BLYP gives CaSc2ZrO6 (space group R-3) an average volume per atom of 14.8 A^3/atom.

DFT (PBEsol) predicts that Mg2CdZnTe4 (space group Amm2) has an average volume per atom of 32.1 A^3/atom.

PET-MAD-S 1.6 (machine-learned potential) predicts that VAg3S2Te2 (space group Cmm2) has an average volume per atom of 30.0 A^3/atom.

DFT (PBEsol) predicts that ordered Sr0.5Ca0.5CuGa (space group P-3m1) has an average volume per atom of 21.1 A^3/atom.